Computed values

At the GGA-PBE level, tetragonal RbWN2F (space group P4/mmm) shows a density of states within about 0.2 eV of the Fermi level of 0.349 states/eV per atom.
According to GGA-PBE, C15 CaAl2 (space group Fd-3m) has a density of states within about 0.2 eV of the Fermi level of 0.458 states/eV per atom.
According to r2SCAN+SOC, trigonal InAlNSb (space group P3m1) has a density of states within about 0.2 eV of the Fermi level of 0.182 states/eV per atom.
According to GGA-PBEsol, orthorhombic Cd-Cu compound Cd3Cu5 (space group Pmm2) (in the unit cell of Cd3Zn5) has a density of states within about 0.2 eV of the Fermi level of 0.345 states/eV per atom.